DFT results

We ran hybrid DFT (HSE06) on a 2D sheet of CaTlSCl (bilayer, 180° twist, Tl on top of S) and found that its calculated smallest direct gap is 1.820 eV.
When NbCd3 in Pm-3m, no. 221 is calculated with DFT (r2SCAN), the density of states within about 0.4 eV of the Fermi level is 0.468 states/eV per atom.
When Co4Fe2AlGa in P4/mmm (1 + 1 superlattice) is calculated with DFT-PBEsol, the magnetic moment is 1.24 μB per atom.
When ZrTiSSe3 in Cm, no. 8 is calculated with HSE06+D3(BJ), the calculated band gap is 0.22 eV.